Simulation summary

Q: What does DFT-r2SCAN give for Mg3Zn5O8 (space group Pm) (Pm order with 42% unlike pairs) (remark: doubtful: it includes the strain energy of another functional's geometry)?
A: The formation energy per atom is -2.1 eV/atom.

Task: estimate the DFT (LDA) result for the Ni-Ag-Cu compound NiAgCu2 (space group #10) (remark: doubtful: it includes the strain energy of another functional's geometry).
Answer: formation energy per atom 0.2 eV/atom

Task: estimate the r²SCAN+rVV10 result for Nb2WMoSe8 (space group Imm2) (remark: doubtful: it includes the strain energy of another functional's geometry).
Answer: formation energy per atom -0.8 eV/atom

Q: What does MACE-MPA-0 (machine-learned potential) give for SrHfS3 (space group Pm-3m)?
A: The formation energy per atom is -1.7 eV/atom.

Q: What does SCAN give for PbSi3C2Ge2 (space group #38) (remark: doubtful: it includes the strain energy of another functional's geometry)?
A: The formation energy per atom is 0.5 eV/atom.

Task: estimate the optB88-vdW result for NbSn2Te6 (niobium tin telluride) (space group #12) (remark: doubtful: it includes the strain energy of another functional's geometry).
Answer: formation energy per atom -0.1 eV/atom

Task: estimate the DFT-PBEsol result for InGaAl2O6 (space group R3).
Answer: formation energy per atom -2.4 eV/atom

Task: estimate the DFT-PBE result for Y2RhZn (space group P4/mmm).
Answer: formation energy per atom -0.6 eV/atom

Q: What does DFT-r2SCAN give for the Be-Ir-Ga-Al compound Be2Ir4GaAl (space group #166)?
A: The formation energy per atom is -0.7 eV/atom.

Q: What does DFT-PBEsol give for Pd2Au3Bi2Si3 (palladium gold bismuth silicide) (space group #10)?
A: The formation energy per atom is -0.1 eV/atom.

Task: estimate the MACE-MPA-0 (machine-learned potential) result for PbSrRu2O6 (space group Amm2).
Answer: formation energy per atom -1.5 eV/atom

Task: estimate the revTPSS result for the Li-Cu-In compound LiCu3In2 (space group #164) (remark: doubtful: it includes the strain energy of another functional's geometry).
Answer: formation energy per atom 0.2 eV/atom